First-principles data

1. Si (silicon) [Fd-3m], 1/6[11-2](111) slip, glide set, biaxially stretched by 2% parallel to the slip plane: DFT (r2SCAN) Burgers vector magnitude of the slip 2.267 Å
2. NbP [I41md], slip by [1-10] on (001), between atomic planes 1.91 Å apart: DFT (r2SCAN) Burgers vector magnitude of the slip 4.724 Å
3. Ag (silver) [Fm-3m], 1/2[110](001) slip: DFT (r2SCAN) Burgers vector magnitude of the slip 2.903 Å
4. PtGe (platinum monogermanide) [Pnma], slip on (101) with slip vector [010], interplanar spacing at the slip plane 1.60 Å, lattice parameters b < a < c: DFT (r2SCAN) Burgers vector magnitude of the slip 3.714 Å
5. ZnTe [F-43m], slip by 1/6[11-2] on (111), in the glide set, under 2% tensile biaxial strain in the plane: DFT (r2SCAN) Burgers vector magnitude of the slip 2.546 Å
6. TiSi$_{2}$ (titanium disilicide) [Fddd], slip on (101) with slip vector [010], interplanar spacing at the slip plane 1.04 Å, lattice parameters b < a < c: DFT (r2SCAN) Burgers vector magnitude of the slip 4.778 Å
7. RuAl [Pm-3m], slip by 1/2[1-11] on (110), under 3% tensile strain along the plane's normal, counting the work against that constant stress: DFT (r2SCAN) Burgers vector magnitude of the slip 2.584 Å
8. Y (yttrium) [P6$_{3}$/mmc], 1/3[-12-10](10-10) slip: DFT (r2SCAN) Burgers vector magnitude of the slip 3.682 Å